Calculated properties

1. clean Si(001)-2×1, strained by +1.5% in its plane, reaction Ge (adatom) + Si (top layer) → Ge (top layer) + Si (adatom) (incorporation of an adatom), 2.44 nm² cell: r2SCAN+rVV10 mean adatom–host bond distance for germanium 2.48 Å, average Ge–host bond length for Ge in the top layer 2.47 Å